Calculated properties

DFT (r2SCAN) gives Ni8In2Se (space group P4/mmm) (remark: metallic, and in good metals electrons carry most of the heat) a B/G of 2.57, a longitudinal wave speed c_L of 5.30 km/s, a transverse acoustic velocity of 2.68 km/s, an average elastic wave velocity v_m of 3.00 km/s, a Debye temperature θ_D of 382 K and a minimum lattice thermal conductivity κ_min of 1.1 W/m·K.

r2SCAN+U predicts that K2PbNiO4 (space group C2) has a hole mass 11° off the ab-plane normal of 1.5 m_e, a b-axis hole mass m_h,b of 1.7 m_e and a hole eff. mass (11° from a) of 7.1 m_e.

DFT (r2SCAN) gives Mg3RhAg (space group Cmcm) an imaginary part of the dielectric constant due to interband transitions at 0.5 eV of 90, an imaginary part of the dielectric constant due to interband transitions at 0.75 eV of 44, an imaginary part of the dielectric constant due to interband transitions at 1 eV of 25, an imaginary part of the dielectric constant due to interband transitions at 1.25 eV of 14, an imaginary part of the dielectric constant due to interband transitions at 1.5 eV of 12 and an imaginary part of the dielectric constant due to interband transitions at 2 eV of 10.

DFT (r2SCAN) predicts that Zr6AgAu (space group Pm-3) has an unscreened free-electron (Drude) plasma energy of 3.82 eV, a lowest plasmon energy of 15.55 eV, a Q_LSP (−ε′/ε″) at 633 nm of 0.60, a solar-weighted absorptance of an optically thick sample of 33 %, a light transmittance τ_v of a 10 nm layer of 21 % and an avg. Im ε_inter for λ from 800 to 2500 nm of 48.

DFT (r2SCAN) gives AlSnSbO6 (space group P-31c) an Al 3p PDOS per atom integrated over occupied states of 0.6, a centre of gravity of the occupied Al 3p states with respect to the top of the valence band of -3.66 eV, a Sn 5s PDOS per atom integrated over occupied states of 0.7, a centre of gravity of the occupied Sn 5s states with respect to the top of the valence band of -6.85 eV, a Sn 5p PDOS per atom integrated over occupied states of 0.9 and a centre of gravity of the occupied Sn 5p states with respect to the top of the valence band of -4.20 eV.

r2SCAN + spin-orbit coupling gives KLiIBr (space group P3m1) a hole-band spin splitting of 0.00 meV and a spin splitting Δ_CB of 0.00 meV.

r2SCAN+U gives Mn3Cm2Sb3O14 (space group C2/m) a mean atoms-in-molecules (AIM) basin volume for Mn of 10.1 Å³, a mean Bader volume per curium atom of 16.7 Å³, a mean atoms-in-molecules (AIM) basin volume for Sb of 8.8 Å³ and a mean atoms-in-molecules (AIM) basin volume for O of 13.0 Å³.

r2SCAN+rVV10 predicts that Sr3Mg2Sb4 (space group C2/m) has an imaginary part of the dielectric constant due to interband transitions at 0.5 eV of 1.6, an imaginary part of the dielectric constant due to interband transitions at 0.75 eV of 0.99, an imaginary part of the dielectric constant due to interband transitions at 1 eV of 0.90, an imaginary part of the dielectric constant due to interband transitions at 1.25 eV of 1.3, an imaginary part of the dielectric constant due to interband transitions at 1.5 eV of 1.5 and an imaginary part of the dielectric constant due to interband transitions at 2 eV of 3.0.

DFT (r2SCAN) predicts that Ti10Si3As3 (space group P-62m) has an absorption cross section per unit volume of a small sphere in water from 400 to 700 nm of 17 μm²/μm³ and an absorption cross section per unit volume of a small sphere in water from 700 to 1350 nm of 4.7 μm²/μm³.

r2SCAN + spin-orbit coupling predicts that Ba2Sr2Bi2O (space group I4/mmm) has a hole-band spin splitting of 0.00 meV, a valence-band spin-splitting strength α_v of 0.00 eV Å, a spin splitting Δ_CB of 0.00 meV and a CB spin-splitting coefficient α of 0.00 eV Å.

DFT (r2SCAN) predicts that Mg2GaAl (space group P4/mmm) has an absorption cross section per unit volume of a small sphere in water from 400 to 700 nm of 5.8 μm²/μm³ and an absorption cross section per unit volume of a small sphere in water from 700 to 1350 nm of 2.9 μm²/μm³.

r2SCAN+rVV10 gives GaSnSe2 (space group I4/mcm) an average Ga Bader charge of 1.03 e, an average Sn Bader charge of 0.56 e and an average Se Bader charge of -0.79 e.